Computed values

formula & symmetry & system & method & remark & result \\
\hline
MnAuZn$_2$(100) surface & #119 & d$_{slab}$ = 6.0 Å & vdW-DF2 & doubtful: it includes the strain energy of another functional's geometry & surface energy γ 1.04 J/m^2 \\
FeCoSb$_4$ & #10 & - & PBEsol & - & a 5.674 Å; length of lattice vector b 3.221 Å; c lattice constant 6.390 Å \\